First-principles data

Ag_Ti defect at a depth of 2.8 Å in Si/Ti-terminated C54-TiSi2(131), cell edges a₀ < b₀ < c₀ / rev-vdW-DF2 / vertical offset of Ag above the highest atoms of the clean substrate: -2.92 angstrom / Ag displacement from the ideal lattice site: 0.10 angstrom / d_min(Ag–Si): 2.60 angstrom / Bader charge on Ag: -0.35 e / maximum displacement of the host atoms: 0.47 angstrom